PBE+D3(BJ) gives a neutral selenium-on-sulfur antisite defect (site 2 of 3) in ordered MoS1.5Se0.5 (#164) (36-atom supercell, elemental reference states) an energy of formation of 0.48 eV. SevenNet-l3i5 (machine-learned potential) gives PbSi2N4 (Cc) a volume per atom of 12.2 Å³/atom. GGA-PBEsol predicts that ordered YTa0.5Nb0.5O4 (#1) has a m_h* (harmonic average over directions) of 1.855 mₑ and an alloy formation enthalpy from the P21 parent compounds YNbO4 and YTaO4 of 0.373 meV atom⁻¹. GGA-PBE gives a (110) slab of GaN (thickness ≈ 8 Å, B substituted for the outermost Ga) an ionisation energy of 6.03 eV.